{"formula": "Nb2FeZn", "sg": "P4/mmm", "xc": "MACE-MPA-0 (machine-learned potential)", "ΔEf [eV per atom]": 0.0}
{"formula": "NbWS4", "sg": "R3m", "xc": "RPA@r2SCAN", "ΔEf [eV per atom]": -1.1}